crystal; space group; system; theory; remark; result
amorphous ZrO2 on amorphous Al2O3; -; "O atom (bonded to 2 Zr at 1.92 to 1.93 Å with an angle of 151°; 2.9 Å from the defect's centre; 2.9 Å into the amorphous ZrO2 from the interface) at an O vacancy (charge 0; 5.7 Å into the amorphous ZrO2 from the interface) in a stack"; r²SCAN ΔSCF on HSE06 geometries; "atoms' shifts narrowly missed their lab check; one small model of the interface; includes a wider rearrangement of the stack"; change in the same atom's O 1s binding energy on introducing the defect 0.10 eV
Ta at the Rh(111)/3C-SiC(111) coincidence interface with Si-terminated SiC; -; Γ = 1/0.75 atoms/nm², 4:3 interface supercell, twisted by 30°, SiC lattice strained 0.7% and 0.7%; RPBE; "the same calculation in r2SCAN missed its lab check; an idealized interface, with no sites tried inside the SiC; the conductor would break within itself first"; Rice-Wang change in work of separation per solute atom, solute on the Rh fracture surface (negative if embrittling) -0.27 eV
gaseous CoOCl; -; name: chlorooxocobalt; G0W0@ωB97X-D3(BJ)//ωB97X-D3(BJ); not checked against measurements; "E_B of occupied level 13 (numbered from the HOMO, degenerate levels grouped) 16.4 eV; E_B of occupied level 14 (numbered from the HOMO, degenerate levels grouped) 24.6 eV; E_B of occupied level 15 (numbered from the HOMO, degenerate levels grouped) 27.9 eV; E_B of occupied level 16 (numbered from the HOMO, degenerate levels grouped) 30.2 eV"
Co(CH2CHCH2)(CO)3 + SiH2I2 → CoI(CO)3 + SiH2ICH2CHCH2 (gas-phase ligand exchange); -; -; ωB97X-D3(BJ); -; "ΔS‡ (298 K, 1 bar, singlet path, vs. separated reactants) -184.0 J/(mol K); ZPE(TS) − ΣZPE(isolated reactants) for the singlet path 2.4 kJ mol⁻¹"
cubic strontium titanate; Pm-3m; palladium-on-strontium substitution; G0W0@r²SCAN + r²SCAN relaxation energies; "less sure for a partly filled d or f shell; a charge may not be stable; the host's gap is unsure; a doubtful quasiparticle; not converged with the cell's size; not checked against measurements"; charge-state transition level (-/2-) referenced to the VBM 3.22 eV
SiH3/Si(111):H, with each top-layer Si bonded to a single H; -; molecular adsorbate, areal density 0.87 nm⁻²; ωB97M-V//r²SCAN+rVV10; "not checked against measurements; at best metastable, as a reacted form is lower in r2SCAN+rVV10"; adsorption energy E_ads (negative = exothermic) -0.24 eV
vacant O site near the interface of the HfO2/SiO2 stack on the (110) face of Si; -; in amorphous SiO2, 1.2 Å from interface 1 with the upper Si(110) face, site coordinated by 2 Si; DFT-r2SCAN; "one site in one model; one charge is only metastable; not converged with the cell's size; the same calculation in HSE06 missed its lab check"; thermodynamic charge-state transition energy (+2/+1) from the top of the silicon valence band -0.03 eV
interstitial C near the interface of SiO2 on 4H-SiC(11-20); -; 0.7 Å into the amorphous SiO2 from interface 2, bonded to 1 C + 1 O at charge +2, bonded to 1 C + 1 O + 1 Si at charge -2; DFT-HSE06; "one site in one model; this method missed its lab check"; "Fermi level above the amorphous SiO2 VBM at which charge states 0 and -1 have equal formation energy 5.23 eV; conduction band minimum of amorphous SiO2 minus the (0/-1) charge transition level 2.24 eV"
zincblende aluminum antimonide; -; hydrogen interstitial, defect charge +1, conc. 1E20 cm-3, temp. 300 K, relaxation-time approx., w/o free-carrier scattering; PBEsol (partly with r²SCAN force constants) + T-matrix and Boltzmann transport; "the same calculation in r2SCAN missed its lab check on dopants that give free carriers; the defect's scattering is probably a little low; rough, as an atom is too loosely held to be harmonic"; "frequency at which the cumulative κ_L reaches 50% of its total 1.1 THz; cutoff phonon mean free path for 50% accumulation of κ_lat 270 nm"
HfO2 (polar orthorhombic Pca2₁) doped with Ho on 12.5% of the cation sublattice and charge-balanced by vacancies on 3.12% of O sites; -; zero stress, single Hf28Ho4O62 SQS, homogeneous polarization switching via Pbcm, O ions crossing the cation planes; DFT-PBEsol; "the same calculation in r2SCAN+rVV10 missed its lab check; real films switch at far lower fields"; "forward intrinsic coercive field (maximum-slope estimate from the switching path) 23.9 MV/cm; backward intrinsic coercive field (maximum-slope estimate from the switching path) 29.3 MV/cm"
Si substituting for Ir at the coincidence interface of IrAl(110) with Ta-terminated WC-type TaN(0001); -; one solute atom per 1.14 nm², matched at 9:16 surface cells, rotated by 5.9°, TaN strained by -0.4% and -4.2%; DFT-PBEsol; "the same calculation in r2SCAN missed its lab check; an idealized interface, with no sites tried inside the TaN; the conductor would break within itself first"; Rice-Wang change in work of separation per solute atom, solute on the IrAl fracture surface (negative if embrittling) -0.54 eV
silanol-terminated SiO2 (α-cristobalite, (101) face) with 4.9 single ≡Si–OH sites per nm²; -; Al atom (bonded to 3 N, and to O of the surface) of intact adsorbed Al(NEt2)3, adsorbed at an areal density of 0.61/nm²; HSE06 ΔSCF on r²SCAN+rVV10 geometries; "its lab check passed, but had no case like this; its calibration, in a metal, may not carry over; at best metastable, as a reacted form is lower"; BE(Al 2p3/2) relative to E_vac of the surface prior to adsorption (single-line experimental calibration) 79.03 eV
ordered Hf0.5Zr0.5O2; Pc; complex formed by a tungsten-on-hafnium substitution and an aluminum-on-hafnium substitution, polar orthorhombic phase, Hf and Zr in alternate (001) planes, charge 0, spin 1/2, about C1 symmetry, nucleus: Hf with 7 O at 2.03 to 2.26 Å, 3.79 Å from the atom with the most spin; DFT-HSE06; "hardly checked against measurements for such a metal; the isotropic part lacks core polarization"; "smallest-magnitude principal value of the ¹⁷⁷Hf hyperfine tensor 2.81 MHz; hafnium-177 hyperfine interaction tensor eigenvalue with the middle absolute value 2.94 MHz; ¹⁷⁷Hf HFC principal value A_ii (greatest in magnitude) 3.90 MHz"
N(CH3)2* → CH3N* + CH3* on D0₂₃ ZrAl3(110) (Al-terminated); -; -; optB88-vdW//rev-vdW-DF2; not checked against measurements; reaction energy with each species adsorbed separately -0.21 eV
a-GaZnO (Ga:Zn = 5:1); -; O atom (bonded to 3 Ga at 1.84 to 2.06 Å), non-defective cell, melt-quench realization 3; LAK on r²SCAN geometries; "such values missed their lab check; a learned potential made the glass"; C_Q (e²qQ/h) of ¹⁷O 4.68 MHz
periclase (magnesium oxide); -; complex formed by a missing magnesium atom and a calcium-on-magnesium substitution, at the global minimum of its migration energy profile; DFT-r2SCAN; not checked against measurements; "lowest principal elastic dipole moment at charge -2 and E_F = E_v (positive sign: defect expands the lattice) 12.3 eV; intermediate principal value of the elastic dipole tensor (positive = expansive) for charge state -2, Fermi level at the VBM 14.1 eV; P_1 in the -2 charge state for E_F = E_v (elastic dipole principal values ordered P_1 ≥ P_2 ≥ P_3, positive for dilatation of the crystal) 16.3 eV"
reaction Ru(C6H6)(chd)* → Ru(C6H6)* + chd* on Al/Ru-terminated RuAl(110); -; chd: 1,3-cyclohexadiene; RPBE//rev-vdW-DF2; this method puts whole depositions too far uphill; reaction energy with each species adsorbed separately -1.93 eV
hydroxylated α-Al2O3(0001), with 5.1 terminal OH and 5.1 bridging OH per nm²; -; reaction O-H* + ZnEt2 → O-ZnEt* + C2H6 (first ligand exchange), 1.37 nm² cell; transition-state theory on rev-vdW-DF2//r²SCAN+rVV10; r2SCAN+rVV10 missed its lab check on barriers; "log10 of the rate constant (s⁻¹) for reaction from the adsorbed state at 100 °C 4.5; log10 of the rate constant (s⁻¹) for reaction from the adsorbed state at 200 °C 6.0; log10 of the rate constant (s⁻¹) for reaction from the adsorbed state at 300 °C 7.0; log10 of the rate constant (s⁻¹) for reaction from the adsorbed state at 400 °C 7.7"
2H-molybdenum ditelluride; -; iron-on-molybdenum substitution; r²SCAN+rVV10 with HSE06 band edges; "a further charge may be stable; this method missed its lab check"; "highest stable charge q 1 e; lowest stable charge state -1 e"
β-gallium oxide; -; beryllium-on-gallium substitution, -1 charge state, 4-fold coordinated Ga site, Cs symmetry; PBEsol at r²SCAN's lattice; -; mean Be–O distance (defect Be to 3 O neighbours) 1.662 Å
clean InAs(001)-β2(2×4); -; "reaction H2O(g) → OH* + H* (dissociative adsorption; OH goes to the In atom and H to the As atom) at a threefold atom at the trench's edge and the dimer atom that it bears (bare In and bare As), 2.96 nm² cell"; transition-state theory on HSE06-D3(BJ)//r²SCAN+rVV10; r2SCAN+rVV10 missed its lab check on barriers; "log10 r (r in s⁻¹ per free site), from the gas phase at 1 Torr and 400 °C -1.9; log10 r (r in s⁻¹ per free site), from the gas phase at 1 Torr and 550 °C -1.0; log10 r (r in s⁻¹ per free site), from the gas phase at 1 Torr and 700 °C -0.3; log10 of the rate constant in s⁻¹ from the adsorbed state at 400 °C 2.9; log10 of the rate constant in s⁻¹ from the adsorbed state at 550 °C 4.7; log10 of the rate constant in s⁻¹ from the adsorbed state at 700 °C 6.0"
decomposition of adsorbed Mo(NH3)(PF3)2 to adsorbed Mo(NH3)(PF3) and PF3 over the Mo/N-terminated (001) surface of β-Mo2N; -; -; optB88-vdW//rev-vdW-DF2; this method puts whole depositions too far uphill; reaction energy with each species adsorbed separately 0.58 eV
regular Si-O bond near the interface of HfO2 on Si(001); -; 0.4 Å into the Si from interface 1, the upper (001) face of Si against HfO2, total charge 0, reaction: Si-O + H2 → Si-H + H-O; RPBE + transition-state theory with a kT/h prefactor; "one path at one site in one model; not checked against measurements"; "log10 of the forward rate constant (s⁻¹) from the ZPE-corrected barrier at 125 °C -13.6; log10 of the forward rate constant (s⁻¹) from the ZPE-corrected barrier at 400 °C -2.6"
TiN(100) (clean surface); -; "surface Ti atom (bonded to H and 5 N; level with the adsorbate-free surface's top heavy atom) beside the adsorbed product of the step NH3 → NH2* + H* (NH3 dissociates at a bond to H), adsorbed at an areal density of 0.86/nm²"; r²SCAN+rVV10; "the program warned about the relaxation's electronic state; the product may have lower forms"; "titanium–hydrogen bond length 1.77 Å; Ti-N bond length (min) 2.12 Å; longest Ti–N bond 2.21 Å"
CH3OH on O-precovered Mo(110) (8.0 O/nm²); -; 1.12 nm² surface supercell; r²SCAN+rVV10//rev-vdW-DF2; the same calculation in rev-vdW-DF2 missed its lab check on clean surfaces; "E_ads (negative if bound) -1.06 eV; coverage-induced change in adsorption energy from the clean surface (positive if weaker) -0.09 eV"
arsenic vacancy near the HfO2/GaAs(110) interface; -; interface 1 (HfO2 on the upper (110) face of GaAs), 3.1 Å into GaAs, bonded to 4 Ga; TASK; "one site in one model; shallow levels aren't counted; the defect moves or rebonds away from this site"; "equilibrium charge state with E_F = E_VBM of GaAs 1 e; stable charge state at the CBM of GaAs -3 e"
m-hafnium oxide; -; complex formed by an indium-on-hafnium substitution and a carbon-on-oxygen substitution, charge 0, spin 1/2, on the O site with 3 Hf at a mean 2.08 Å, about C1 symmetry, nucleus: O with 3 Hf at 2.13 to 2.18 Å and 1 In at 2.42 Å, 2.87 Å from the atom with the most spin; DFT-HSE06; -; "¹⁷O hyperfine coupling (A_xx + A_yy + A_zz)/3 -5.37 MHz; ¹⁷O dipolar hyperfine coupling T (A∥ = a_iso + 2T) -2.69 MHz; atomic spin population (Voronoi partitioning) 0.018 electrons; s-projected spin magnetization within the atom's PAW sphere 0.001 electrons; site-projected net spin of p character (PAW sphere) 0.011 electrons"
reaction of adsorbed Al(CH3) with adsorbed H to form adsorbed Al and adsorbed CH4 on Pt(111); -; -; r²SCAN+rVV10//rev-vdW-DF2; the same calculation in rev-vdW-DF2 missed its lab check; E_a relative to separately adsorbed reactants 1.55 eV
zincblende cadmium telluride; -; rhenium-on-cadmium substitution, overall spin moment 4 μB when the defect charge is +1, 5 μB when it is 0, metastable arrangement when it is +1; DFT-HSE06; such values missed their lab check; "energy released on relaxing charge state +1 from the equilibrium geometry of charge state 0 to its own 0.31 eV; Huang-Rhys parameter for charge state +1, from the relaxed geometry of charge state 0 40; effective phonon energy ħΩ in charge state +1, along the +1/0 configuration coordinate 7 meV; energy released on relaxing charge state 0 from the equilibrium geometry of charge state +1 to its own 0.34 eV; Huang-Rhys parameter for charge state 0, from the relaxed geometry of charge state +1 43; effective phonon energy ħΩ in charge state 0, along the +1/0 configuration coordinate 7 meV"
interstitial H near the interface of amorphous Al2O3 on amorphous SiO2; -; 4.7 Å into the amorphous SiO2 from interface 1, bonded to 1 O at charge +1, bonded to 1 Si at charge -1, Fermi level at the VBM of amorphous Al2O3, against H2 molecules; HISS; "one site in one model; not converged with the cell's size; not checked against measurements"; defect formation energy E_f for q = -1 5.93 eV
a single Cl adatom on bare GaN(10-10); -; -; r²SCAN+rVV10; -; "nearest Ga neighbor distance at the minimum-energy binding site 2.16 Å; z_ad − z_top(clean) at the lowest-energy site 2.18 Å; Bader charge at the most stable site -0.62 e; absolute Hirshfeld spin moment of the adatom at its most stable site 0.03 μB"
tetragonal TaTiN2; I41/amd; beryllium diffusion by exchange with a vacancy, ordered compound, not a random alloy, X_N–V_N pair (X = migrating atom); PBEsol on r²SCAN geometries; "the same calculation in r2SCAN missed its lab check; diffusion in real samples may be far faster"; E_a for diffusion, equilibrium c_v, vs. N2 4.51 eV